Task: estimate the Boltzmann equation in PET-OMat, on a structure that the potential relaxed and DFT didn't, with Lu's mass set to 88.9 result for LuV(BO3)2 (R-3) (temperature: 300, grain: 50, mass of: Lu, mass: 88.9) (remark: without scattering by spins).
Answer: BTE-calculated LTC along the b axis at room temperature using a machine-learned force field with one element assigned a different mass 10.89 W/m·K, c-axis lattice thermal conductivity κl at room temperature from Boltzmann transport with a machine-learning force field (MLFF) and a modified mass for one atomic species 10.17 W/m·K and average lattice thermal conductivity at room temperature for a grain size of 50 nm (BTE, machine-learning potential, atomic mass of one element changed) 5.98 W/m·K